Computed values

Crystal & Symmetry & Case & Functional & Remark & Result & observed \\
\hline
Cu₂Au₃Sn & C2/m & - & r2SCAN meta-GGA & doubtful: it relaxed to a cell whose proportions differ from the given one's by over 8% & E_f 0.01 eV/atom & - \\
cubic perovskite CsHgF₃ & - & - & DFT-LDA & doubtful & harmonic mean of the directional hole effective masses 0.743 m₀ & - \\
CdHg₃SeS₂Te & Cm & - & Stillinger-Weber (force field) & - & bulk modulus 56 GPa & - \\
GaAl₃N₄ & P4̄3m & under 10 GPa pressure & GGA-PBEsol & - & volume 10.2 Å³/atom & - \\
Zr₅Zn & P6̄2m & +0.75% shear, axes [11̄00] and [112̄0] & GGA-PBEsol & - & lowest zone-center optical phonon frequency (negative if imaginary) 66.66 cm-1 & - \\
MgLaAgSiGe & C2221 & - & HSE06 hybrid DFT & - & E_f -0.54 eV/atom & - \\
Pd₂AuIn & P4/mmm & - & rev-vdW-DF2 & doubtful & average electron speed at the Fermi level 5.317 10⁵ m/s & - \\
Zn₂GeSiN₄ & I4̄ & ε_biax = -3% in the (001) plane & r2SCAN meta-GGA & - & strain energy 17.34 meV per atom; mean biaxial stress (tension positive) -8.825 GPa & - \\
TaTiCo₄Al₄ & Cmmm & - & rVV10+SOC & doubtful: it includes the strain energy of another functional's geometry & energy relative to the composition-weighted average of TiCo₂Al₂ and TaCo₂Al₂ in their I4/mmm forms -6.771 meV per atom & - \\
Ca₆ZrSe₈ & Fm3̄m & ε_biax = -1.5% in the (001) plane & PET-MAD-S 1.6 (machine-learned potential) & - & strain energy 4.319 meV per atom; mean biaxial stress (tension positive) -1.765 GPa & - \\
Hf₄RhIn & P4/mmm & ε_biax = +1.2% in the (001) plane & r2SCAN meta-GGA & - & cell parameter a 3.291 Å; unit cell dimension c 11.35 Å; crystallographic density Dx 12.59 g/cc; mean nearest-neighbour (NN) spacing 2.959 Å; shortest Hf nearest-neighbour distance 2.838 Å; longest Hf–neighbour distance in the first coordination sphere 3.291 Å & - \\
Ag2ZnGeSe2S2 & C2 & - & r2SCAN meta-GGA & - & harmonic mean of the directional hole effective masses 0.327 m₀; largest normal-mode wavenumber at the simulation cell's Brillouin-zone center 358.7 cm-1; energy relative to the composition-weighted average of Ag₂ZnGeS₄ and Ag₂ZnGeSe₄ in their I4̄2m forms 0.514 meV per atom & - \\
calcium peroxide & Pa3̄ & - & GGA-PBEsol & - & calculated direct gap Eg,dir 3.429 eV & - \\
YTiZr & P3m1 & - & rev-vdW-DF2 & - & calculated band gap Eg 0.00 eV & - \\
Ga₂Si₂O₇ & C2/m & lattice parameters set to Al₂Si₂O₇ values & HSE06 hybrid DFT & - & calculated direct gap Eg,dir 6.290 eV & - \\
Zn₄S₃Se & Pmm2 & - & GGA-PBEsol & - & E_f -0.78 eV/atom & - \\
PbGe₄ & R3m & - & GGA-PBEsol & - & volume 26.2 Å³/atom & - \\
CaAg4P2 & Cmmm & - & HISS & - & lowest zone-center optical phonon frequency (negative if imaginary) 69.35 cm-1 & - \\
In₅GaN₅As & P3m1 & - & GGA-PBEsol & - & E_f 0.04 eV/atom & - \\
ZrPtGa & P63/mmc & -0.75% uniaxial strain along [11-20] & HSE06 hybrid DFT & - & calculated band gap Eg 0.00 eV & - \\
Sr₄Br₃Cl₅ & Pm & +5.4% shear, axes [100] and [010] & GGA-PBEsol & - & lowest zone-center optical phonon frequency (negative if imaginary) 28.82 cm-1; average high-frequency dielectric constant 3.003; static refractive index n(0) averaged over directions 1.733 & - \\
rock-salt calcium oxide & Fm3̄m & - & DD-RSH-CAM & - & calculated band gap Eg 7.17 eV & band gap 6.9 eV (direct, optical) \\
K₃BAsP & Cc & - & GGA-PBEsol & - & harmonic mean of the directional hole effective masses 1.072 m₀; Voigt–Reuss–Hill shear modulus 7.93 GPa; polycrystalline Young's modulus (Hill) 20.88 GPa; largest normal-mode wavenumber at the simulation cell's Brillouin-zone center 1055 cm-1; energy relative to the composition-weighted average of K₃BP₂ and K₃BAs₂ in their C2/c forms -0.090 meV per atom; isotropic Poisson ratio (VRH) 0.317 & - \\
TaVSi₄ & Cm & - & GGA-PBEsol & - & lowest zone-center optical phonon frequency (negative if imaginary) 80.35 cm-1 & - \\
CsRbNa₄Cu₂S₄ & Cmmm & - & GGA-PBEsol & - & harmonic mean of the directional hole effective masses 1.605 m₀; largest normal-mode wavenumber at the simulation cell's Brillouin-zone center 434.1 cm-1 & - \\
Au₃Cu₅ & Cmmm & ε_biax = -2.4% in the (001) plane & EAM (force field) & - & strain energy 8.319 meV per atom; mean biaxial stress (tension positive) -4.408 GPa & - \\
Sr₂La₂NaLiS₂Se₄ & Amm2 & - & r2SCAN meta-GGA & - & mean interatomic distance between lithium and its 4 nearest neighbouring atoms 2.519 Å & - \\
BaHSCl & P6₃mc & - & GGA-PBEsol & without LO-TO splitting & highest phonon wavenumber at q = 0 (without LO–TO splitting) 2609 cm-1 & - \\
6H-silicon carbide & - & +3% biaxial strain in (112̄0), no Poisson relaxation & Vashishta (force field) & - & strain energy 28.24 meV per atom; mean biaxial stress (tension positive) 13.31 GPa & - \\
Cd₃Hg₂SeTe₄ & I4̄m2 & - & PET-OMat-S+D3(BJ) (machine-learned potential) & - & bulk modulus 40 GPa & - \\
Ta₂MoCO₂ & Pm & - & HISS & - & calculated band gap Eg 0.00 eV & - \\
CuScSn & P6₃mc & - & r²SCAN-L & - & volume 19.3 Å³/atom & - \\